Simulation summary

Calculations on a C atom (in C11H20O2; bonded to H and 2 C) of reacted 2,2,6,6-tetramethyl-3,5-heptanedione (enol) (turned into C12H23O2 (with CH3 from the slab, on Si)) on amorphous SiO2 slab with 2.1 –OSiMe3/nm² and 2.1 OH/nm² on its surface (coverage 0.69 per nm²) with r2SCAN on r2SCAN+rVV10 geometries (remark: one small patch, and a learned potential made the glass; the surface is metastable, as it has a lower form; other products may be lower) yield a ground-state partial charge on C from Bader analysis of 0.14 e, an atoms-in-molecules (AIM) charge on C with the core vacancy present and its charge counted of -1.22 e and an increase in the adsorbate's Bader electron population with the core hole (an overestimate of the charge transfer) of 0.17.
With r2SCAN+rVV10, we obtain for a bilayer of GaSe-type GaInTe2 (Te-In-Ga-Te from the bottom) on GaSe-type GaInTe2 (Te-Ga-In-Te from the bottom) in AbbA AbbA stacking (sites lettered from the bottom, anions in capitals) (remark: not checked against measurements) a total energy minus that of the AbbA BccB stacking sequence of 85.84 meV per unit cell and an interlayer separation measured between the facing planes of atoms of 4.224 Å.